{"formula": "P42/mnm TaO2(100) on R-3m HgIn(01-12)", "xc": "r²SCAN+rVV10", "work of separation [J/m2]": 0.55, "shortest nearest-neighbour distance across the interface [Å]": 2.30, "ΔΦ (TaO2 relative to HgIn) [eV]": 0.85}